Simulation summary

PBE predicts that Cu2AlInF8 (copper aluminum indium fluoride) (Immm, no. 71) has a calculated band gap of 0.0 eV. PET-OMAD-S (machine-learned potential) gives Al3PAs2(11-20) (P3m1, no. 156) (9.9 Å thick film) a γ_surf of 0.8 J m⁻². PBEsol predicts that a neutral N vacancy (next to 2 Mo and 4 W) in WMoN2 (Pmm2) (32-atom cell) has a mean outward NN displacement Δr around the defect of -0.023 Å and a largest displacement magnitude among host-lattice atoms of 0.035 Å. PBE predicts that rock salt hafnium(IV) carbide(110) (Fm-3m, no. 225) (9.8 Å thick film) (remark: doubtful: it includes the strain energy of another functional's geometry) has a γ_surf of 3.6 J m⁻². Experiment gives HfC (phase not stated) a mean surface energy of 2.13 J/m² (1723 K, multiphase equilibrium). PBEsol gives the neutral N interstitial in TiCrC2 (titanium chromium carbide) (R-3m, no. 166) (28-atom supercell, elemental reference states) a ΔE_f of 4.3 eV. PBEsol+D3(BJ) gives RbCdHg3As3 (Pmm2) (remark: doubtful: it includes the strain energy of another functional's geometry) a formation energy from the elements of 0.0 eV per atom. PBE predicts that Sn4Se5S3 (P1) (remark: doubtful: it includes the strain energy of another functional's geometry) has a formation energy from the elements of -0.3 eV per atom. MACE-MPA-0 (machine-learned potential) predicts that NiPtSi (nickel platinum silicide) (P-62m, no. 189) has a formation energy from the elements of -0.6 eV per atom.